DFT results

FeAsP (space group Pmn21), at 600 K by r2SCAN meta-GGA → a-axis lattice thermal conductivity 23 W m-1 K-1, lattice thermal conductivity along the b axis 16 W m-1 K-1, κ_lat (c axis) 18 W m-1 K-1
strontium indium oxide SrIn2O4 (space group Fd-3m, no. 227), at 300 K by r2SCAN meta-GGA → lattice heat conductivity 9.7 W m-1 K-1, phonon thermal conductivity of the isotopically pure crystal 9.7 W m-1 K-1, κL at 100 nm grain size 5.3 W m-1 K-1, thermal diffusivity α (lattice only) 4.3 mm²/s, heat capacity at constant volume (Cv) 2.26 MJ/(m³ K), mode-heat-capacity-weighted average anharmonic linewidth as a percentage of frequency 2.1
B2 Ba1 O6 Zr1 (space group R-3c, no. 167), at 300 K by r2SCAN meta-GGA → lattice heat conductivity 1.9 W m-1 K-1, phonon thermal conductivity of the isotopically pure crystal 2.0 W m-1 K-1, κL at 100 nm grain size 1.7 W m-1 K-1, thermal diffusivity α (lattice only) 0.93 mm²/s, heat capacity at constant volume (Cv) 2.07 MJ/(m³ K), mode-heat-capacity-weighted average anharmonic linewidth as a percentage of frequency 3.9
BaGeOF4 (space group Pbcm), at 300 K by r2SCAN meta-GGA → a-axis lattice thermal conductivity 1.6 W m-1 K-1, lattice thermal conductivity along the b axis 2.0 W m-1 K-1, κ_lat (c axis) 3.8 W m-1 K-1
Ba6Te5S (space group C2/m), at 300 K by r²SCAN+rVV10 → a-axis lattice thermal conductivity 3.4 W m-1 K-1, lattice thermal conductivity along the b axis 3.0 W m-1 K-1, κ_lat (c axis) 3.4 W m-1 K-1
O5 Sb2 V1 (space group Pnma, no. 62), at 300 K by r²SCAN+U → lattice heat conductivity 2.6 W m-1 K-1, phonon thermal conductivity of the isotopically pure crystal 2.6 W m-1 K-1, κL at 100 nm grain size 2.1 W m-1 K-1, thermal diffusivity α (lattice only) 1.2 mm²/s, heat capacity at constant volume (Cv) 2.11 MJ/(m³ K), mode-heat-capacity-weighted average anharmonic linewidth as a percentage of frequency 2.3
lanthanum zirconium oxide La2ZrO5 (space group Pnma, no. 62), at 300 K by r2SCAN meta-GGA → lattice heat conductivity 1.9 W m-1 K-1, phonon thermal conductivity of the isotopically pure crystal 1.9 W m-1 K-1, κL at 100 nm grain size 1.5 W m-1 K-1, thermal diffusivity α (lattice only) 0.85 mm²/s, heat capacity at constant volume (Cv) 2.19 MJ/(m³ K), mode-heat-capacity-weighted average anharmonic linewidth as a percentage of frequency 6.9
O2 Se1 Sm2 (space group P-3m1, no. 164), at 600 K by r2SCAN meta-GGA → a-axis lattice thermal conductivity 7.2 W m-1 K-1, lattice thermal conductivity along the b axis 7.2 W m-1 K-1, κ_lat (c axis) 4.7 W m-1 K-1
mercury cadmium sulfide HgCd4S5 (space group R3m, no. 160), at 300 K by r²SCAN+rVV10 → a-axis lattice thermal conductivity 2.4 W m-1 K-1, lattice thermal conductivity along the b axis 2.4 W m-1 K-1, κ_lat (c axis) 0.88 W m-1 K-1
gold indium sulfide AuInS2 (space group R-3m, no. 166), at 300 K by r2SCAN meta-GGA → a-axis lattice thermal conductivity 7.0 W m-1 K-1, lattice thermal conductivity along the b axis 7.0 W m-1 K-1, κ_lat (c axis) 16 W m-1 K-1
potassium manganese telluride K2Mn3Te4 (space group Ibam, no. 72), at 300 K by r²SCAN+rVV10 → lattice heat conductivity 0.84 W m-1 K-1, phonon thermal conductivity of the isotopically pure crystal 0.84 W m-1 K-1, κL at 100 nm grain size 0.67 W m-1 K-1, thermal diffusivity α (lattice only) 0.65 mm²/s, heat capacity at constant volume (Cv) 1.28 MJ/(m³ K), mode-heat-capacity-weighted average anharmonic linewidth as a percentage of frequency 3.2
barium magnesium vanadium oxide BaMg2V2O8 (space group R-3, no. 148), at 600 K by r2SCAN meta-GGA → lattice heat conductivity 2.0 W m-1 K-1, phonon thermal conductivity of the isotopically pure crystal 2.0 W m-1 K-1, κL at 100 nm grain size 1.9 W m-1 K-1, thermal diffusivity α (lattice only) 0.69 mm²/s, heat capacity at constant volume (Cv) 2.94 MJ/(m³ K), mode-heat-capacity-weighted average anharmonic linewidth as a percentage of frequency 4.7